Calculated properties

NaTaN2 [R-3m] by PBEsol (remark: doubtful) -> lowest zone-centre optic mode frequency (negative when imaginary) 59.51 cm^-1, orientation-averaged linear thermal expansion coefficient αL(300 K) 16.67 ppm/K
SrTi2Pt2 [I4/mmm], on the lattice of SrZr2Pt2 by r2SCAN -> N(E) within ~0.2 eV of EF 0.756 states/eV per atom, direction-averaged ωp 3.148 eV, basal-plane Drude plasma energy ħω_p 3.426 eV, Drude plasma frequency for light polarized along c 2.500 eV, ⟨ρλ⟩ (orientational average) 17.95 10⁻¹⁶ Ω m², product of resistivity and electron mean free path in the ab plane 15.73 10⁻¹⁶ Ω m²
rock-salt CaTe [Fm-3m], +3% biaxial strain in the (110) plane by MACE-MPA-0+D3(BJ) (machine-learned potential) -> energy difference ΔE with respect to the unstrained lattice 13.94 meV per atom, average in-plane stress (σxx + σyy)/2 (tensile > 0) 2.260 GPa
Hf3TiRh2 [P4/mmm] by vdW-DF2 -> N(E) within ~0.2 eV of EF 0.973 states/eV per atom
ZrLi2O3 [#15] by PET-OMAD-S (machine-learned potential) -> atomic volume 11.9 Å³ per atom
RhBa2 [#225], on the lattice of Sr2Rh by HSE06 -> N(E) within ~0.2 eV of EF 0.713 states/eV per atom, ⟨vF⟩ 4.276 10⁵ m/s
Al3BAs4 [Amm2] by HSEsol -> calculated Eg^dir 1.165 eV
half-Heusler CuMgSb, on the lattice of MgRhSb by r2SCAN -> N(E) within ~0.2 eV of EF 0.101 states/eV per atom
RuSbAs [#14] by LDA (remark: doubtful: it includes the strain energy of another functional's geometry) -> E_f -0.22 eV per atom
Mg2Rh [P-3m1] by r2SCAN -> calculated electronic band gap 0.00 eV
PbSr4Te5 [#87] by rev-vdW-DF2 -> atomic volume 36.9 Å³ per atom
wurtzite BAs by r2SCAN -> unit-cell parameter a 3.367 Å, c 5.578 Å, density 5.197 g/cc, mean NN distance 2.067 Å, minimum first-shell coordination distance d_min of As 2.067 Å, maximum distance from As to its first-shell neighbors 2.087 Å; vs experiment: BAs (F-43m): density 5.22 g/cm³
BaRbCO3F [#187] by PBEsol (remark: without LO-TO splitting) -> highest Γ-point phonon frequency 1403 cm^-1
CdCN2 [R-3m], +1% biaxial strain in the (0001) plane by MN12-SX -> calculated electronic band gap 3.20 eV
Ba2TeSe2S [P1] by mBEEF -> E_f -1.56 eV per atom
ZnBe3S3Se [#160] by PBEsol -> calculated Eg^dir 2.630 eV